[r2SCAN+rVV10] Mg8MoSn7Sb15Te [P1]: total magnetic moment per atom = 0.00 Bohr magnetons per atom
[HSE06] CuNiF6 [P-1]: total magnetic moment per atom = 0.12 Bohr magnetons per atom
[LDA] intermetallic Zr2Os3Ga [P63/mmc, #194]: total magnetic moment per atom = 0.00 Bohr magnetons per atom
[r²SCAN] intermetallic Ni3Cu2 [R-3m, #166] (remark: the magnetic order is undecided): total magnetic moment per atom = 0.00 Bohr magnetons per atom
[r2SCAN+rVV10] CsSc3Te4 (cesium scandium telluride) [R-3m, #166]: total magnetic moment per atom = 0.00 Bohr magnetons per atom
[r2SCAN+D4] gallium telluride [Cmc21, #36]: total magnetic moment per atom = 0.00 Bohr magnetons per atom
[HSE06] ZrIrAl [Pnma]: total magnetic moment per atom = 0.00 Bohr magnetons per atom
[r²SCAN] K2Sn2S5 (potassium tin sulfide) [C2/c, #15]: total magnetic moment per atom = 0.00 Bohr magnetons per atom
[r2SCAN+rVV10] ThCo [I41/amd]: total magnetic moment per atom = 0.00 Bohr magnetons per atom
[r²SCAN] CuSc5S8 (copper scandium sulfide) [F-43m, #216]: total magnetic moment per atom = 0.00 Bohr magnetons per atom
[r²SCAN] K2TlIn9Ga6O24 [P-3m1, #164]: total magnetic moment per atom = 0.00 Bohr magnetons per atom
[r2SCAN+rVV10] Cs2Cd3S4 (cesium cadmium sulfide) [Ccce, #68]: total magnetic moment per atom = 0.00 Bohr magnetons per atom
[r²SCAN] K2Li2NbAlAs4 [C222]: total magnetic moment per atom = 0.00 Bohr magnetons per atom
[r2SCAN+rVV10] intermetallic CsLi3Ba3Pt3 [P4/nmm, #129] (remark: the magnetic order is undecided): total magnetic moment per atom = 0.03 Bohr magnetons per atom
[r²SCAN] TlPdSe2 (thallium palladium selenide) [Cmcm, #63]: total magnetic moment per atom = 0.00 Bohr magnetons per atom
[rev-vdW-DF2] Ta6RhSe2 (tantalum rhodium selenide) [I4/mmm, #139]: total magnetic moment per atom = 0.00 Bohr magnetons per atom
[r²SCAN] intermetallic IrPt3Sn4 [P-3m1, #164]: total magnetic moment per atom = 0.00 Bohr magnetons per atom
[r2SCAN+rVV10] ordered Mg0.25Zn0.75S [P-43m, #215]: total magnetic moment per atom = 0.00 Bohr magnetons per atom
[vdW-DF-cx] ZrSiSb [P4/nmm, #129]: total magnetic moment per atom = 0.00 Bohr magnetons per atom
[r²SCAN] Zr3Te (zirconium telluride) [P42/n, #86]: total magnetic moment per atom = 0.00 Bohr magnetons per atom
[HSE06] calcio-olivine (dicalcium silicate): total magnetic moment per atom = 0.00 Bohr magnetons per atom
[r²SCAN] BeThN2 (beryllium thorium nitride) [P21/c, #14]: total magnetic moment per atom = 0.00 Bohr magnetons per atom
[r²SCAN] CaYO2 (calcium yttrium oxide) [P4/mmm, #123]: total magnetic moment per atom = 0.00 Bohr magnetons per atom
[r²SCAN] LaUS2 (lanthanum uranium sulfide) [R-3m, #166]: total magnetic moment per atom = 0.76 Bohr magnetons per atom
[r2SCAN+rVV10] tellurium dioxide [P42/mbc, #135]: total magnetic moment per atom = 0.00 Bohr magnetons per atom
[r2SCANh] BiAuO2 (bismuth gold oxide) [P-1, #2]: total magnetic moment per atom = 0.00 Bohr magnetons per atom
[r²SCAN] Mn2FeRh4Sb (manganese iron rhodium antimonide) [I41/amd, #141]: total magnetic moment per atom = 1.87 Bohr magnetons per atom
[r²SCAN] Zr3Tl2B4 (zirconium thallium boride) [C2/m, #12]: total magnetic moment per atom = 0.00 Bohr magnetons per atom
[HSE06] NiGeSi2P4 [I-4]: total magnetic moment per atom = 0.00 Bohr magnetons per atom
[r²SCAN] CaZnWO5 (calcium zinc tungsten oxide) [C2/m, #12]: total magnetic moment per atom = 0.00 Bohr magnetons per atom
[vdW-DF-cx] CsGaSi3P4 [P21/m]: total magnetic moment per atom = 0.00 Bohr magnetons per atom
[HSE06] MnGaO3 (manganese gallium oxide) [P21, #4]: total magnetic moment per atom = 0.20 Bohr magnetons per atom